1. wurtzite GaN with Be on 16.7% of the cation sites and Ge on 16.7% of the cation sites, stress-free, one quasi-random Ga32Be8Ge8N48 cell: LDA (remark: not checked against measurements) electromechanical coupling kt² 1.2 %